Computed values

Fe5Ga2B2 in Cmce, neutral Ga vacancy
functional: r2SCAN
total magnetic moment change ΔM upon vacancy formation: 1.05 Bohr magnetons

Cs2MgGeTe2Se2 in #15
functional: HSE06+D3
theoretical smallest valence-to-conduction band separation at the same k-point: 2.32 eV
theoretical electronic band gap E_g with SOC included: 2.11 eV
calculated density: 4.55 g/cm^3
signed distance to the hull of all other phases (positive above): 38 meV/atom

ZrPtB in #164, no spin
functional: r2SCAN
E_f: -0.8 eV/atom

NbRh in #123
functional: r2SCAN
magnetic moment per atom: 0.0 μB per atom

BeSc2SiO6 in P21/c
functional: r2SCAN
compression modulus: 232 GPa

KGe3Si2 in #12, isolated P solute atom
functional: r2SCAN
solution enthalpy ΔH_sol of phosphorus: 0.03 eV
enthalpy of solution of P at saturation: 0.99 eV
change in supercell volume due to one P atom: 1.9 Å³
change in heat of solution ΔH_sol on going from the elemental reference to saturation: 0.96 eV

Zr3Ta2N4 in #194
functional: r2SCAN
compression modulus: 272 GPa

TaNi2Ru (110) surface in #63, no spin
functional: PBEsol
surface energy per unit area: 2.9 J m-2

Sr4As2O in P4/nmm
functional: HSE06
theoretical bandgap energy: 1.5 eV

NbVCo2Si2 (110) surface in #115, no spin
functional: r2SCAN
WF: 4.0 eV

M'-type DyTaO4 (010) surface
functional: r2SCAN
surface energy per unit area: 0.8 J m-2

La2Pt2In (100) surface in #127
functional: r2SCAN+rVV10
WF: 3.6 eV